At the LDA level, perovskite CaTiO3 with 1 Sn for Ti in 8 formula units (stress-free, space group P1) (remark: not checked against measurements) shows a computed band gap E_g of 2.46 eV.